Simulation summary

Crystal	Case	Functional	Remark	Distance from the attacked Si to the leaving Si [Å]	Distance from the attacked Si to the molecule's S [Å]	Distance from the molecule's S to the transferred H [Å]	Distance from the leaving Si to the transferred H [Å]
hydrogenated amorphous silicon, with 10% H (modelled as H12Si108)	reaction Si-Si + H2S → Si-SH + H-Si of one molecule with one Si-Si bond, at one 2.45 Å bond picked for a low product, with the attacked Si bonded to 1 H and 3 Si, and the leaving Si to 4 Si at angles of 109°, 119° and 122° to the bond, with the molecule beside it, before it reacts	r²SCAN+rVV10	a learned potential made the glass	2.45	3.98	1.35	4.81